Simulation summary

HSEsol run on Pd5AuAl6 [P2/m], (001) surface, 13.0 Å film finished: density of states within about 0.2 eV of the Fermi energy = 0.261 states/eV per atom
PET-MAD-S 1.6 (machine-learned potential) run on Mg5PtRh4 [P4/mmm] finished: C44 = 79.55 GPa, isotropic Poisson ratio (VRH) = 0.254, longitudinal wave velocity of the polycrystalline aggregate = 5.002 km/s, transverse wave speed c_T in a polycrystalline solid = 2.873 km/s, elastic Debye temperature θ_D = 386.8 K